Calculated properties

According to CCSD(T)//ωB97X-D3(BJ), gaseous TaI2 (name: tantalum diiodide) (remark: not checked against measurements; a ground state's spin is unsure) has a first vertical ionization energy of 7.49 eV, an IE_ad of 7.37 eV and an adiabatic EA of 1.88 eV.
At the B3LYP-D4/C-PCM level, the second transition state in the aqueous cleavage of the In-O bond of In(OH)2(H2O)-OZn(OH)(H2O)2 (a cluster model of an oxide of In, Ga, Zn or Sn, such as IGZO or ITO) by HCl (3 further explicit waters, etchant at 1 mol/L, its parts already together, a path on which the metal first binds the new group; at this point: H transfer) shows a r(In–O_leaving) of 2.306 Å and an absolute value of the imaginary frequency of 397 cm⁻¹.
At the PBE0-D3(BJ)//ωB97X-D3(BJ) level, the gas-phase reaction RuCp2 + Si(OH)4 → Ru(OSi(OH)3)Cp + CpH (second reactant: a molecular model of a silanol, in a model with no Si-H; surface modeled: silica) (remark: not checked against measurements; the new group bends back onto the metal, which a surface may not allow) shows an enthalpy of reaction at 298 K of 235.7 kJ/mol.
According to dielectric-dependent range-separated hybrid r²SCAN, substitutional Y on the N site (Y_N) in freestanding monolayer h-BN (remark: the same atoms are lower as another defect; such values missed their lab check) has an ε(1+/0) − E_v of 3.48 eV, a CTL (+1/0) w.r.t. vacuum of -4.36 eV, an ε(0/1−) − E_v of 5.78 eV and a CTL (0/-1) w.r.t. vacuum of -2.06 eV.
According to DFT (r2SCAN), the TiO₂ (rutile) (301)[010] STGB (remark: may depend on the cell's size) has a shortest O–O interatomic distance of 2.53 Å, a minimum interatomic distance between O and Ti of 1.86 Å and a shortest Ti–Ti interatomic distance of 2.92 Å.
At the r²SCAN+rVV10 on rescaled rev-vdW-DF2 geometries level, Cu substituting for one Si atom in the top layer of the Co/Si-terminated CoSi(100) surface (remark: the same calculation in rev-vdW-DF2 missed its lab check on pure metals; the slab may have a lower magnetic state) shows an E_segr from a like site at 4.4 Å depth to this site (negative if exothermic) of 0.10 eV.
At the PBEsol on rescaled r²SCAN geometries level, a freestanding (110) thin film (t = 0.47 nm) of Nb (Im3̄m) (2 atomic layers, 300 K, current along [1-1-1]) (remark: not checked against measurements) shows a ballistic conductance per unit width G/W of 10.3 G₀/nm, a ballistic conductance normalised to cross-sectional area of 1.72 ×10¹⁵ S/m², a bulk-normalized ballistic conductance per area of 0.897 and a relative conductivity σ/σ_bulk (constant-τ approximation, same τ for both) of 0.781.
At the DFT (r2SCAN) level, an In atom (neighbours O at 2.03, 2.05, 2.08, 2.11 and 2.54 Å; nearest metal Zn at 3.05 Å; 3.33 Å from the defect) at an O vacancy (charge +1; the missing O was bonded to 3 In and 1 Zn; nearest metals In at 1.6 Å, In at 2.0 Å, In at 2.8 Å, Zn at 2.8 Å and Zn at 3.3 Å) in amorphous InGaZnO4 of low density (5.24 g/cm³) (remark: a learned potential made the glass; this form is never the stable one in HSE06) shows a s-channel spin population in the atom's projector augmented-wave sphere of 0.002 electrons, a l = 1 projected spin population in the atom's PAW augmentation sphere of 0.001 electrons and an atomic d spin population ρ_d within the PAW radius of 0.001 electrons.